Task: estimate the GGA-PBEsol result for MnPd$_5$As (P4/mmm, tetragonal) ((001) plane strained biaxially by -1%) (remark: not the ground state).
Answer: strain along the (001) plane normal 1.156 %

Q: What does r2SCAN meta-GGA give for MoPd8 (I4/mmm) (+1.5% biaxial strain in the (001) plane)?
A: The strain along the (001) plane normal is -1.991 %.